An O atom (bonded to 2 Ga and 1 Zn at 1.84 to 2.03 Å) in amorphous In-Ga-Zn oxide (In:Ga:Zn = 1:4:1) (defect-free, quenched sample 8) was studied in LAK on r²SCAN geometries (remark: such values missed their lab check; a learned potential made the glass), where its quadrupole coupling C_Q of ¹⁷O equals 3.61 MHz.
Within LAK on r²SCAN geometries, an O atom (bonded to 2 Ga and 1 Zn at 1.81 to 1.94 Å) in amorphous Ga-Zn-O with Ga:Zn = 1:1 (defect-free quenched configuration #7) (remark: such values missed their lab check; a learned potential made the glass) is found to have a quadrupole coupling C_Q of ¹⁷O of 4.87 MHz.
Within LAK on r²SCAN geometries, an O atom (bonded to 1 In, 2 Ga and 1 Zn; 3.01 Å from the defect) at an O vacancy holding one H (charge +1; as H on metal; the missing O was bonded to 2 Ga and 2 Zn; nearest metals Zn at 1.8 Å, Ga at 1.9 Å, Ga at 2.4 Å, Zn at 2.4 Å and Ga at 3.5 Å) in a-In–Ga–Zn–O with cation ratio In:Ga:Zn = 1:3:6 (remark: such values missed their lab check; a learned potential made the glass) is found to have a quadrupole coupling C_Q of ¹⁷O of -1.59 MHz.
Within LAK on r²SCAN geometries, an O atom (bonded to 1 In and 3 Zn; 2.96 Å from the defect) at an O vacancy with one H 3.6 Å away (charge -1; as H on metal; the missing O was bonded to 2 In and 1 Zn; the metals nearest to the vacant site are In at 1.6 Å, In at 2.1 Å, In at 2.2 Å, Zn at 2.6 Å and Zn at 3.1 Å) in a-In–Ga–Zn–O with cation ratio In:Ga:Zn = 3:1:1 (remark: such values missed their lab check; a learned potential made the glass; it may ionize in a larger cell; metals trap two of the electrons, and in HSE06 such forms are almost never as stable as charge +1) is found to have a quadrupole coupling C_Q of ¹⁷O of -3.29 MHz.
Within HSE06 on r²SCAN geometries, an O atom (bonded to 3 In and 1 Ga; 3.21 Å from the defect) at an O vacancy (charge +2; the missing O was bonded to 3 In; nearest metals In at 2.2 Å, In at 2.3 Å, In at 2.5 Å, In at 3.4 Å and In at 3.4 Å) in amorphous In-Ga-O with In:Ga = 2:1 (remark: such values missed their lab check; a learned potential made the glass) is found to have a quadrupole coupling C_Q of ¹⁷O of 2.18 MHz.
An O atom (bonded to 1 In and 2 Zn; 3.70 Å from the defect) at an O vacancy holding one H (charge -1; as H on metal; the missing O was bonded to 2 In and 2 Zn; nearest metals Zn at 1.9 Å, In at 1.9 Å, Zn at 2.4 Å, In at 2.6 Å and Zn at 3.0 Å) in amorphous In-Zn-O with In:Zn = 1:2 was studied in HSE06 on r²SCAN geometries (remark: such values missed their lab check; a learned potential made the glass; it may ionize in a larger cell; metals trap two of the electrons, and in HSE06 such forms are almost never as stable as charge +1), where its quadrupole coupling C_Q of ¹⁷O equals -2.47 MHz.
An O atom (bonded to 1 In and 4 Zn; 2.88 Å from the defect) at an O vacancy holding two H (charge 0; as two H on metals; the missing O was bonded to 2 In, 1 Ga and 1 Zn; nearest metals In at 2.0 Å, In at 2.2 Å, Ga at 2.3 Å, Zn at 2.8 Å and Ga at 3.3 Å) in a-In–Ga–Zn–O with cation ratio In:Ga:Zn = 3:1:2 was studied in DFT-r2SCAN (remark: such values missed their lab check; a learned potential made the glass; includes a lasting rearrangement of the glass), where its quadrupole coupling C_Q of ¹⁷O equals 1.19 MHz and its field-gradient asymmetry η equals 0.10.
An O atom (bonded to 2 Ga and 1 Zn; 3.47 Å from the defect) at interstitial H (charge +1; as a hydroxyl; nearest metals Ga at 2.4 Å, Ga at 2.4 Å, Ga at 2.6 Å, Zn at 2.7 Å and Zn at 3.1 Å) in amorphous Ga-Zn oxide (Ga:Zn = 5:1) was studied in LAK on r²SCAN geometries (remark: such values missed their lab check; a learned potential made the glass), where its quadrupole coupling C_Q of ¹⁷O equals 4.96 MHz.
An O atom (bonded to 3 In and 1 Ga at 1.86 to 2.43 Å) in amorphous In-Ga-O with In:Ga = 1:1 (defect-free quenched configuration #7) was studied in LAK on r²SCAN geometries (remark: such values missed their lab check; a learned potential made the glass; the sign means little, as η is near 1), where its quadrupole coupling C_Q of ¹⁷O equals -2.46 MHz.
Within DFT-r2SCAN, an O atom (bonded to 2 In, 1 Ga and 1 Zn; 3.18 Å from the defect) at interstitial H (charge -1; as H on metal; nearest metals Zn at 1.7 Å, Ga at 2.0 Å, Zn at 2.0 Å, Ga at 3.1 Å and Zn at 3.2 Å) in a-In–Ga–Zn–O with cation ratio In:Ga:Zn = 2:1:2 (remark: such values missed their lab check; a learned potential made the glass; usually not the lowest form at this charge) is found to have a quadrupole coupling C_Q of ¹⁷O of 3.61 MHz and a field-gradient asymmetry η of 0.59.
Within DFT-r2SCAN, an O atom (bonded to 2 In and 1 Ga; 2.80 Å from the defect) at an O vacancy holding one H (charge +1; as H on metal; the missing O was bonded to 2 In and 1 Ga; nearest metals Ga at 2.0 Å, In at 2.3 Å, In at 2.7 Å, Zn at 3.7 Å and Ga at 3.8 Å) in amorphous In-Ga-Zn oxide (In:Ga:Zn = 10:1:1) (remark: such values missed their lab check; a learned potential made the glass) is found to have a quadrupole coupling C_Q of ¹⁷O of -4.72 MHz and a field-gradient asymmetry η of 0.83.
An O atom (bonded to 1 In and 3 Zn; 3.00 Å from the defect) at an O vacancy holding one H (charge -1; as H on metal; the missing O was bonded to 2 In and 2 Zn; nearest metals Zn at 1.9 Å, In at 1.9 Å, Zn at 2.1 Å, In at 2.4 Å and Zn at 2.7 Å) in amorphous In-Zn oxide (In:Zn = 1:3) was studied in HSE06 on r²SCAN geometries (remark: such values missed their lab check; a learned potential made the glass; it may ionize in a larger cell; metals trap two of the electrons, and in HSE06 such forms are almost never as stable as charge +1), where its quadrupole coupling C_Q of ¹⁷O equals 2.65 MHz.
An O atom (bonded to 3 In and 1 Zn; 3.21 Å from the defect) at an O vacancy with one H 4.2 Å away (charge -1; as H on metal; the missing O was bonded to 2 In and 2 Ga; the metals nearest to the vacant site are In at 1.6 Å, Zn at 1.8 Å, Ga at 1.9 Å, Ga at 3.1 Å and Ga at 3.6 Å) in amorphous In-Ga-Zn oxide (In:Ga:Zn = 2:3:1) was studied in HSE06 on r²SCAN geometries (remark: such values missed their lab check; a learned potential made the glass; it may ionize in a larger cell; metals trap two of the electrons, and in HSE06 such forms are almost never as stable as charge +1), where its quadrupole coupling C_Q of ¹⁷O equals -1.54 MHz.
Within DFT-r2SCAN, an O atom (bonded to 3 Ga; 3.93 Å from the defect) at an O vacancy holding one H (charge -1; as H on metal; the missing O was bonded to 1 In and 3 Ga; nearest metals Ga at 1.4 Å, Ga at 2.0 Å, Ga at 2.3 Å, In at 3.1 Å and Ga at 3.3 Å) in amorphous In-Ga-O with In:Ga = 1:2 (remark: such values missed their lab check; a learned potential made the glass; metals trap two of the electrons, and in HSE06 such forms are almost never as stable as charge +1) is found to have a quadrupole coupling C_Q of ¹⁷O of 3.33 MHz and a field-gradient asymmetry η of 0.74.
An O atom (bonded to 1 In and 2 Ga at 1.82 to 2.15 Å) in amorphous In-Ga-O with In:Ga = 1:5 (defect-free quenched configuration #4) was studied in r²SCAN with semicore states (remark: such values missed their lab check; a learned potential made the glass), where its quadrupole coupling C_Q of ¹⁷O equals 6.12 MHz.
An O atom (bonded to 2 In and 2 Zn; 3.13 Å from the defect) at an O vacancy holding one H (charge +1; as H on metal; the missing O was bonded to 3 In and 1 Zn; nearest metals In at 2.1 Å, Zn at 2.4 Å, In at 2.6 Å, In at 2.7 Å and In at 3.0 Å) in amorphous In-Zn-O with In:Zn = 2:1 was studied in DFT-r2SCAN (remark: such values missed their lab check; a learned potential made the glass; includes a lasting rearrangement of the glass), where its quadrupole coupling C_Q of ¹⁷O equals 2.90 MHz and its field-gradient asymmetry η equals 0.64.
Within DFT-r2SCAN, an O atom (bonded to 1 Ga and 2 Zn; 3.68 Å from the defect) at an O vacancy with one H 2.5 Å away (charge -1; as H on metal; the missing O was bonded to 1 Ga and 3 Zn; the metals nearest to the vacant site are Ga at 1.6 Å, Zn at 1.6 Å, Zn at 1.7 Å, Zn at 2.5 Å and Ga at 3.2 Å) in amorphous Ga-Zn-O with Ga:Zn = 1:5 (remark: such values missed their lab check; a learned potential made the glass; metals trap two of the electrons, and in HSE06 such forms are almost never as stable as charge +1) is found to have a quadrupole coupling C_Q of ¹⁷O of 5.25 MHz and a field-gradient asymmetry η of 0.65.
Within DFT-r2SCAN, an O atom (bonded to 3 In; 3.81 Å from the defect) at interstitial H (charge +1; as a hydroxyl; nearest metals In at 2.5 Å, In at 2.6 Å, In at 2.7 Å, In at 2.8 Å and In at 2.9 Å) in In2O3 with an amorphous structure (remark: such values missed their lab check; a learned potential made the glass) is found to have a quadrupole coupling C_Q of ¹⁷O of 4.31 MHz and a field-gradient asymmetry η of 0.67.
An O atom (bonded to 2 Ga at 1.79 to 1.82 Å) in Ga2O3 with an amorphous structure (defect-free quenched configuration #6) was studied in LAK on r²SCAN geometries (remark: such values missed their lab check; a learned potential made the glass; the sign means little, as η is near 1), where its quadrupole coupling C_Q of ¹⁷O equals -4.34 MHz.
An O atom (bonded to 3 In and 1 Ga; 3.72 Å from the defect) at interstitial H (charge +1; as a hydroxyl; nearest metals Ga at 2.4 Å, In at 2.6 Å, In at 2.7 Å, In at 2.9 Å and In at 3.1 Å) in amorphous In-Ga oxide (In:Ga = 3:1) was studied in DFT-r2SCAN (remark: such values missed their lab check; a learned potential made the glass), where its quadrupole coupling C_Q of ¹⁷O equals 2.22 MHz and its field-gradient asymmetry η equals 0.42.
An O atom (bonded to 2 In and 2 Zn; 3.71 Å from the defect) at an O vacancy holding one H (charge +1; as H on metal; the missing O was bonded to 2 In and 2 Zn; nearest metals Zn at 2.0 Å, In at 2.2 Å, Zn at 2.3 Å, In at 2.4 Å and In at 2.8 Å) in amorphous In-Zn-O with In:Zn = 1:5 was studied in DFT-r2SCAN (remark: such values missed their lab check; a learned potential made the glass), where its quadrupole coupling C_Q of ¹⁷O equals -2.77 MHz and its field-gradient asymmetry η equals 0.45.
Within DFT-r2SCAN, an O atom (bonded to 2 In and 2 Zn; 3.09 Å from the defect) at an O vacancy holding two H (charge +2; as one H on metal and a hydroxyl; the missing O was bonded to 3 In and 1 Zn; nearest metals In at 2.1 Å, In at 2.1 Å, Zn at 2.5 Å, In at 2.6 Å and Zn at 3.2 Å) in amorphous In-Ga-Zn oxide (In:Ga:Zn = 2:1:3) (remark: such values missed their lab check; a learned potential made the glass) is found to have a quadrupole coupling C_Q of ¹⁷O of -1.01 MHz and a field-gradient asymmetry η of 0.66.
Within HSE06 on r²SCAN geometries, an O atom (bonded to 2 Ga and 1 Zn; 3.84 Å from the defect) at an O vacancy (charge +2; the missing O was bonded to 3 Ga; nearest metals Ga at 2.3 Å, Ga at 2.4 Å, Ga at 2.7 Å, Zn at 2.9 Å and Ga at 3.1 Å) in amorphous Ga-Zn-O with Ga:Zn = 2:1 (remark: such values missed their lab check; a learned potential made the glass; includes a lasting rearrangement of the glass) is found to have a quadrupole coupling C_Q of ¹⁷O of -4.98 MHz.
Within LAK on r²SCAN geometries, an O atom (bonded to 1 In, 1 Ga and 1 Zn; 2.54 Å from the defect) at interstitial H (charge -1; as H on metal; nearest metals Zn at 1.6 Å, Ga at 1.9 Å, Ga at 3.0 Å, Ga at 3.1 Å and Ga at 3.2 Å) in a-In–Ga–Zn–O with cation ratio In:Ga:Zn = 1:2:1 (remark: such values missed their lab check; a learned potential made the glass; usually not the lowest form at this charge) is found to have a quadrupole coupling C_Q of ¹⁷O of 4.54 MHz.